{"formula": "Ba2BeP2", "sg": "Ibam", "xc": "r²SCAN+rVV10", "magnetization M [μB per atom]": 0.00}